Formula & Space group & Case & Theory & Remark & Result \\
\hline
InSiS3 & P-31m & - & r²SCAN+D3(BJ) & - & hole eff. mass (directional harmonic avg.) 1.648 m_0 \\
C7H9NO2S & P1 & - & r²SCAN+rVV10 & doubtful & hole eff. mass (directional harmonic avg.) 4.160 m_0 \\
rock-salt CaO & Fm-3m & -1.2% biaxial strain in the (110) plane & rVV10 & - & hole eff. mass (directional harmonic avg.) 0.876 m_0; elastic strain energy 3.088 meV per atom; half-trace of the in-plane stress tensor (compression negative) -2.984 GPa \\
carbon dioxide (CO2) & Pbcn & at a pressure of 4.5 GPa & r²SCAN+rVV10 & doubtful & hole eff. mass (directional harmonic avg.) 2.058 m_0 \\